DFT results

Crystal & Symmetry & Theory & Theoretical E$_g$ [eV] \\
\hline
K$_2$Sc$_2$SnSe$_6$ & C2/m, No. 12 & r2SCAN+rVV10 & 0.95 \\
CuCrRuO$_6$ & Cc, No. 9 & r2SCAN+U & 0.10 \\
K$_2$NaAg$_3$(CN)$_6$ & P$\bar{3}$1m, No. 162 & r2SCAN meta-GGA & 2.82 \\
Ca$_2$(SO$_4$)$_2$·H$_2$O & C2, No. 5 & HSE06 hybrid DFT & 7.87 \\
Fr$_2$NaCmCl$_6$ & Fm$\bar{3}$m, No. 225 & r2SCAN+rVV10 & 4.10 \\
U3CrSb5 & P63/mcm & r2SCAN meta-GGA & 0.00 \\
FrAmO$_2$ & P6$_3$/mmc, No. 194 & HSE06 hybrid DFT & 1.77 \\
NaCoCO₇S & P1, no. 1 & r2SCAN+U & 1.06 \\
NiPd$_5$ & P$\bar{6}$2m, No. 189 & HSE06 hybrid DFT & 0.00 \\
MgPd$_4$Sb$_2$ & P4/mmm, No. 123 & r2SCAN meta-GGA & 0.00 \\
rock-salt PuTe & - & HSE06 hybrid DFT & 0.00 \\
Ca2Pt5Si3 & Ibam & r2SCAN meta-GGA & 0.00 \\